Simulation summary

Task: estimate the DFT-HSE06 result for the Ag<sub>2</sub>SnTe<sub>3</sub> (110) surface (Cmc2<sub>1</sub>, #36) (6.7 Å film).
Answer: average nearest-neighbor distance ⟨d<sub>NN</sub>⟩ 2.713 Å, slab thickness between the outermost nuclei 4.990 Å and smallest interatomic separation 2.668 Å